{"formula": "3C-SiC", "sg": "F-43m", "case": "chromium atom occupying a silicon lattice site, 3C polytype, charge 0, spin 1, about Td symmetry, nucleus: C with 3 Si at 1.88 Å and 1 Cr at 1.95 Å, 1.95 Å from the atom with the most spin, mean of 4 alike", "xc": "r2SCAN on HSE06 geometries", "N↑ − N↓ in the atom's Voronoi cell [electrons]": -0.043}
{"formula": "zinc-blende SiGe", "sg": "F-43m", "case": "vanadium (V, which isn't a vacancy) on Si's site, an ordered alloy, charge -1, spin 1, about Td symmetry, nucleus: Si with 4 Ge at 2.39 to 2.41 Å, 3.94 Å from the atom with the most spin, mean of 12 alike", "xc": "DD-PBE0 on HSE06 geometries", "N↑ − N↓ in the atom's Voronoi cell [electrons]": 0.002}
{"formula": "β-Si₃N₄", "case": "rhodium atom occupying a silicon lattice site, charge 0, spin 1/2, about Cs symmetry, nucleus: Si with 4 N at 1.71 to 1.72 Å, 3.11 Å from the atom with the most spin", "xc": "DD-PBE0 on HSE06 geometries", "N↑ − N↓ in the atom's Voronoi cell [electrons]": 0.006}
{"formula": "m-HfO₂", "case": "complex formed by a missing oxygen atom and a strontium atom occupying a hafnium lattice site, charge +1, spin 1/2, on the O site with 3 Hf at a mean 2.08 Å, about C1 symmetry, nucleus: Hf with 7 O at 2.06 to 2.24 Å, 3.54 Å from the atom with the most spin", "xc": "HSE", "remark": "this charge is never the stable one", "N↑ − N↓ in the atom's Voronoi cell [electrons]": -0.002, "d-projected spin magnetization within the atom's PAW sphere [electrons]": -0.002}
{"formula": "HfZrO4", "sg": "Pc", "case": "W on Hf's site next to interstitial O, polar orthorhombic phase, Hf and Zr in alternate (001) planes, charge -1, spin 1/2, about C1 symmetry, nucleus: Hf with 7 O at 2.07 to 2.26 Å, 3.6 Å from the atom with the most spin", "xc": "DD-PBE0 on HSE06 geometries", "N↑ − N↓ in the atom's Voronoi cell [electrons]": 0.005}
{"formula": "diamond cubic Si", "sg": "Fd-3m", "case": "Zn on Si's site next to interstitial Co, charge -1, spin 1, about C3v symmetry, nucleus: Si with 3 Si at 2.34 Å, 1 Zn at 2.43 Å and 1 Co at 2.65 Å, 2.65 Å from the atom with the most spin, mean of 3 alike", "xc": "PBEsol on HSE06 geometries", "N↑ − N↓ in the atom's Voronoi cell [electrons]": 0.071}
{"formula": "zinc-blende GaAs", "sg": "F-43m", "case": "Sn on Ga's site next to a vacancy of Ga, charge 0, spin 1, about Cs symmetry, nucleus: Ga with 4 As at 2.44 to 2.47 Å, 2.44 Å from the atom with the most spin", "xc": "DD-PBE0 on HSE06 geometries", "remark": "probably depends on the cell's size", "N↑ − N↓ in the atom's Voronoi cell [electrons]": 0.009}
{"formula": "C", "sg": "Fd-3m", "case": "Mg on C's site next to Si on C's site, charge -1, spin 1/2, about Cs symmetry, nucleus: Si with 4 C at 1.83 to 1.94 Å and 1 Mg at 2.22 Å, part of the defect, 1.94 Å from the atom with the most spin", "xc": "DD-PBE0 on HSE06 geometries", "N↑ − N↓ in the atom's Voronoi cell [electrons]": 0.017}